First-principles data

r2SCAN with HSE06 band edges run on monoclinic ordered Ga0.125Al0.875N [Cm, monoclinic], V(Ga), defect formation energy minimized over growth conditions finished: formation energy for EF in the middle of the band gap = 6.58 eV
r2SCAN with HSE06 band edges run on moganite (silica), Al(Si), 8f site at (0.17, 0.25, 0.15) (remark: further charges may be stable) finished: free-to-bound emission linewidth at 300 K (electron capture in charge state 0) = 0.87 eV
r2SCAN+rVV10 with HSE06 band edges run on rhombohedral ordered Ga0.8Al0.2Sb [R3m, rhombohedral], C(Sb), 3a site, fractional coordinates 0, 0, 0.85, growth limit where the defect forms most readily finished: formation energy in the 0 charge state with the Fermi level at the valence band maximum = 2.60 eV, formation energy in the -1 charge state with the Fermi level at the valence band maximum = 2.62 eV
r2SCAN with HSE06 band edges run on monoclinic LaCuTeS [P2_1/c, monoclinic], V(Te) (remark: further charges may be stable) finished: ZPL position for hole capture by a center of charge 0 = 0.66 eV, lattice relaxation energy for hole capture by the 0 charge state = 0.36 eV, average phonon energy for hole capture in charge state 0 = 13 meV, lower bound on the electron–phonon coupling strength (Huang–Rhys S) for hole capture at defect charge 0 = 27.1, classical NMP hole-capture barrier (initial charge state 0) = 0.06 eV
r²SCAN run on tetragonal ThGeSe(1 0 1) [I4/mmm, tetragonal], top layer a half layer of Ge, then Se finished: surface energy γ = 1.07 J m⁻²
r2SCAN with HSE06 band edges run on chalcopyrite Ga0.5Al0.5As, V(Ga), defect formation energy minimized over growth conditions finished: formation energy for EF in the middle of the band gap = 2.41 eV
r²SCAN run on tetragonal TiAu(1 0 0) [P4/mmm, tetragonal], top layer Ti, then Au and, on the other side, top layer Au, then Ti finished: averaged surface energy E_surf = 1.82 J m⁻², tensile surface stress averaged over both faces and all in-plane directions = 1.5 N/m
HSE06 run on monoclinic Y4Ga2O9 [P2_1/c, monoclinic], Y(Ga), 4e site (0.09, 0.67, 0.39) finished: ε(0/-2) − Ev = 4.57 eV, Ec − ε(0/-2) = 0.77 eV
r²SCAN run on alpha-triphosphorus pentanitride(1 0 0) [C2/c, monoclinic], top layer PN2, then PN, PN2 and N finished: empty surface state depth below EC = 0.77 eV, direction-averaged surface stress (tensile positive) = 1.0 N/m
r2SCAN with HSE06 band edges run on beta-silicon nitride, O(i) finished: zero-phonon line (ZPL) for electron capture at q = -1 = 3.18 eV, Franck–Condon relaxation energy on electron trapping by the -1 charge state = 1.62 eV, mean energy of the phonons coupled to electron capture by a center of charge -1 = 91 meV, S (Huang–Rhys, lower bound) for e⁻ capture at q = -1 = 17.7, classical NMP barrier (e⁻ capture, initial charge state -1) = 0.38 eV, PL peak position for radiative electron capture by the -1 charge state = 1.56 eV
HSE06 run on moskvinite KNa2YSi6O15, V(Na) (remark: further charges may be stable) finished: ε(0/-1) − Ev = 0.76 eV, Ec − ε(0/-1) = 5.95 eV
r²SCAN run on tetragonal YFe4Al8(1 1 0) [I4/mmm, tetragonal], top layer 2 Al, then 2 Al and YFe2 finished: workfunction = 4.50 eV
r2SCAN+rVV10 run on orthorhombic CeYbSe3(0 1 1) [Cmcm, orthorhombic], top layer Se, then Se, Se and Ce2Yb2 finished: workfunction = 5.67 eV
r2SCAN with HSE06 band edges run on orthorhombic ordered Mg0.75Hg0.25O [Cmmm, orthorhombic], Cl(O), site multiplicity 4, Wyckoff letter i, coordinates 0, 0.24, 0 finished: Ec − ε(+1/0) = 0.01 eV
r2SCAN with HSE06 band edges run on Mg2GaSbN4 [Pmn21], Ga vacancy (remark: further charges may be stable) finished: ZPL position for hole capture by a center of charge -1 = 1.67 eV, lattice relaxation energy for hole capture by the -1 charge state = 0.40 eV, average phonon energy for hole capture in charge state -1 = 71 meV, lower bound on the electron–phonon coupling strength (Huang–Rhys S) for hole capture at defect charge -1 = 5.6, classical NMP hole-capture barrier (initial charge state -1) = 1.00 eV, Eem (radiative h⁺ capture, initial charge -1) = 1.27 eV
r²SCAN run on defect chalcopyrite zinc gallium selenide [I-4, tetragonal] finished: calculated E_gap = 2.04 eV [lab value: band gap = 2.2 eV (defect chalcopyrite, 298 K, approximate)]
r²SCAN run on tetragonal GdAg2Si2(0 0 1) [I4/mmm, tetragonal], top layer a half layer of Ag, then Si finished: direction-averaged surface stress (tensile positive) = 0.1 N/m
HSE06 run on GeTeSe (Se content 37.8%) [R3m, rhombohedral], randomly substituted solid solution finished: conduction band edge near k = (0.37, 0, 0.44) relative to the VBM = 1.02 eV
r2SCAN with HSE06 band edges run on trigonal BaSrZn2O2Se2 [P3m1, trigonal], Li(Zn), Wyckoff position 1c at (2/3, 1/3, 0.77) (remark: further charges may be stable) finished: ε(0/-1) − Ev = 0.67 eV, Ec − ε(0/-1) = 2.47 eV
r2SCAN+rVV10 run on monoclinic Ba3Si2As4 [C2/c, monoclinic] finished: E_form = -1.00 eV per atom
PBE0 run on sapphire (aluminum oxide), (C(Al)–Zn(Al)) defect complex (remark: C_Al–Zn_Al(-3) has rearranged away from the named sites; the host may rearrange around C_Al–Zn_Al(-3)) finished: metastable ε(-3/-4) − Ev = 7.08 eV
r2SCAN with HSE06 band edges run on monoclinic Cu2ZnSiTeS3 [Cm, monoclinic], V(Zn), defect formation energy minimized over growth conditions finished: formation energy for EF in the middle of the band gap = 0.27 eV
r²SCAN run on monoclinic CsRb3KHg [P2_1/m, monoclinic] finished: E_form = -0.07 eV per atom
DD-RSH-CAM run on orthorhombic MgScGaO4 [Imma, orthorhombic], N(O), site multiplicity 8, Wyckoff letter i, coordinates 0.24, 0.25, 0.0 finished: ε(+1/0) − Ev = 2.55 eV, Ec − ε(+1/0) = 3.88 eV, ε(0/-1) − Ev = 3.57 eV, Ec − ε(0/-1) = 2.86 eV
r2SCAN with HSE06 band edges run on orthorhombic MoFe2P12 [Pbcn, orthorhombic] finished: p-type doping limit above the VBM = -0.08 eV, n-type pinning energy below the conduction band minimum = -1.18 eV
HSE06 run on CaNiH3BP2O10 [C2/c], (11-1) surface, ending in O (out of HO) over O, from the bulk band edges finished: electron affinity (EA) = 1.71 eV
HSE06 run on rhombohedral CdAlAsSe [R3m, rhombohedral], V(As) (remark: further charges may be stable) finished: ε(+3/+1) − Ev = 0.53 eV, Ec − ε(+3/+1) = 1.48 eV, ε(+1/0) − Ev = 1.25 eV, Ec − ε(+1/0) = 0.76 eV, ε(0/-1) − Ev = 1.50 eV, Ec − ε(0/-1) = 0.51 eV
r²SCAN run on MgCuAs [P4/nmm], (100) surface, ending in half a plane of MgCuAs over MgCuAs finished: Δz of surface Mg (positive away from the slab center) = -0.40 Å, Δz of surface As (positive away from the slab center) = 0.11 Å, Δz of surface Cu (positive away from the slab center) = -0.32 Å
r²SCAN run on monoclinic V3Te4(1 0 0) [C2/m, monoclinic], top layer a half layer of V, then Te finished: direction-averaged surface stress (tensile positive) = -0.2 N/m
HSE06 run on monoclinic Zn2Si2AsP3 [C2, monoclinic], C(As) finished: ε(0/-1) − Ev = 0.04 eV, Ec − ε(0/-1) = 1.86 eV
r2SCAN+rVV10 run on orthorhombic BaIn2Te2S2(0 1 0) [Cccm, orthorhombic], top layer a half layer of Ba, then S finished: Δz of surface Ba (positive away from the slab center) = -0.43 Å
r2SCAN with HSE06 band edges run on KLiYF5 [P21/c], F vacancy, site 4e at 0.04 0.51 0.82 finished: ε(+1/0) − Ev = 7.37 eV, Ec − ε(+1/0) = 2.19 eV, ε(0/-1) − Ev = 8.71 eV, Ec − ε(0/-1) = 0.85 eV